Task: estimate the r2SCAN+rVV10 result for a free-standing (110) film of 8 cation layers cut from monoclinic (P21/c) ZrO2 (bare) (remark: not checked against measurements).
Answer: surface formation energy (mean of both faces) 1.71 J/m2, E − E(bulk monoclinic P21/c) 514.6 meV per cation and magnitude of the vacuum-level step across the film 0.00 eV

Q: What does r2SCAN+rVV10 give for a free-standing HfO$_2$ slab (parent phase: monoclinic P21/c, orientation: (100), cation layers: 6) (ε$_∥$ = +3% (biaxial), no surface passivation) (remark: not checked against measurements)?
A: The surface formation energy (mean of both faces, relative to the equally strained crystal) is 2.07 J/m2, the excess energy over the strain-free bulk monoclinic polymorph (P21/c) is 699.2 meV per cation, the energy of the corresponding bulk at the same strain with respect to unstrained monoclinic (P21/c) bulk is 78.3 meV per cation and the magnitude of the vacuum-level step across the film is 0.00 eV.

Task: estimate the r2SCAN on r2SCAN+rVV10 geometries result for a polar o-phase (Pca21) Hf$_{0.5}$Zr$_{0.5}$O$_2$ (100) film with 4 layers of metal ions and vacuum on both sides (polar c axis, layer-by-layer Hf/Zr ordering, no adsorbates) (remark: not checked against measurements; it may have no barrier to the lower form; only metastable).
Answer: surface formation energy (mean of both faces) 1.56 J/m2, E − E(bulk monoclinic P21/c) 674.9 meV per cation and E$_{vac}$(P+ face) − E$_{vac}$(P− face) -0.05 eV

Task: estimate the LDA on r2SCAN+rVV10 geometries result for a freestanding (100) film of orthorhombic TiO$_2$ (brookite, space group Pbca) with a thickness of 6 cation layers (3 adsorbed HF per face per 28 Å² surface unit cell, indices based on a 9.2 × 5.4 × 5.1 Å unit cell) (remark: not checked against measurements).
Answer: surface formation energy (mean of both faces, relative to the crystal and free HF at 0 K) -1.40 J/m2 and energy of adsorption on the initially bare film, per HF (negative when energetically favoured) -1.511 eV

Task: estimate the one-shot HSE06 on r2SCAN+rVV10 orbitals and geometries result for an isolated slab of 6 cation layers cleaved from bulk α-Ga$_2$O$_3$ (corundum, R-3c) along the (0001) plane (1 adsorbed H$_2$O per face per 22 Å² surface unit cell, indices based on a 5.0 × 5.0 × 13.4 Å unit cell) (remark: the same calculation in r2SCAN+rVV10 missed its lab check).
Answer: surface formation energy (mean of both faces, relative to the crystal and free H2O at 0 K) 0.25 J/m2 and energy of adsorption on the initially bare film, per H$_2$O (negative when energetically favoured) -1.091 eV